First-principles data

compound, symmetry, case, method, remark, result
4H-SiC, -, "chlorine–scandium defect pair (Cl_C–Sc_Si), in its lowest form at each charge", DD-r2SCAN, not checked against measurements, "lowest principal value of the elastic dipole (positive if it expands the crystal) (charge +1, Fermi level at the valence band top) 12.2 eV; middle principal value of the elastic dipole (positive if it expands the crystal) (charge +1, Fermi level at the valence band top) 36.6 eV; highest principal value of the elastic dipole (positive if it expands the crystal) (charge +1, Fermi level at the valence band top) 38.2 eV"
wurtzite GaN, -, "arsenic–lithium defect pair (As_N–Li_Ga), in its lowest form at each charge", r2SCAN, not checked against measurements, "lowest principal value of the elastic dipole (positive if it expands the crystal) (charge -2, Fermi level at the valence band top) 18.3 eV; middle principal value of the elastic dipole (positive if it expands the crystal) (charge -2, Fermi level at the valence band top) 18.3 eV; highest principal value of the elastic dipole (positive if it expands the crystal) (charge -2, Fermi level at the valence band top) 21.4 eV"
monoclinic HfO2, P21/c, "interstitial Rh, in its lowest form at each charge", DD-r2SCAN, not checked against measurements, "lowest principal value of the elastic dipole (positive if it expands the crystal) (charge +1, Fermi level at the valence band top) 5.4 eV; middle principal value of the elastic dipole (positive if it expands the crystal) (charge +1, Fermi level at the valence band top) 12.5 eV; highest principal value of the elastic dipole (positive if it expands the crystal) (charge +1, Fermi level at the valence band top) 18.5 eV"